First-principles data

MS-PBEl run on Pd5Zn (space group Cmmm) finished: theoretical band gap = 0.0 eV
r2SCAN run on Mg4GeSiO8 (space group P3m1) finished: theoretical band gap = 4.8 eV
PBEsol run on Ba2Mn2FeCoP4 (space group C222), at 3 GPa finished: theoretical band gap = 0.0 eV
DD-r2SCANH run on Al2PAsO8 (space group Cmmm), +1.2% shear strain between [001] and [100] finished: theoretical band gap = 5.7 eV